DFT results

According to PBEsol ΔSCF on r²SCAN+rVV10 geometries, a surface Si atom (bonded to O and 2 C, and to O of the adsorbate; 1.5 Å below the adsorbate-free surface's top heavy atom) beside reacted 2,2,6,6-tetramethyl-3,5-heptanedione (enol) (turned into C12H23O2 (with CH3 from the slab, on Si)) on amorphous SiO2 with 2.1 OSiMe3 and 2.1 OH per nm² (coverage 0.69 per nm²) (remark: its lab check passed, but had no case like this; one small patch, and a learned potential made the glass; the surface is metastable, as it has a lower form; other products may be lower) has a Si 2p3/2 binding energy (referenced to the vacuum level of the adsorbate-free surface, calibrated to one measured line) of 106.11 eV and a Si 2p3/2 binding energy shift relative to the substrate peak of -2.02 eV.